{"compound": "orthorhombic Y₃TcO₇", "space_group": "C222₁, No. 20", "method": "r²SCAN", "maximum spin moment within an atomic sphere [μ_B]": 1.02, "mean spin-splitting energy over the uppermost 1 eV of the occupied bands [eV]": 0.015, "average spin splitting in the lowest 1 eV of unoccupied states [eV]": 0.002, "total energy of the lowest non-AM ordering minus that of the lowest AM ordering [meV per magnetic atom]": 1.2}
{"compound": "monoclinic Na₃AgU₂Te₆", "space_group": "C2/m, No. 12", "method": "r²SCAN+rVV10", "U–Te nearest-neighbor distance [angstrom]": 3.05, "Ag–Te nearest-neighbor distance [angstrom]": 3.10, "Na–Te nearest-neighbor distance [angstrom]": 3.17}
{"compound": "RaH2", "space_group": "P63/mmc", "method": "r²SCAN", "mean atomic volume [Å^3/atom]": 19}
{"compound": "monoclinic C₁₃H₁₄BrNO₄", "space_group": "C2, No. 5", "method": "r²SCAN+rVV10", "energy above the hull (EAH) [meV per atom]": 332, "cohesive energy (E_coh) [eV atom⁻¹]": 4.75, "D_calc [g/cm^3]": 1.67}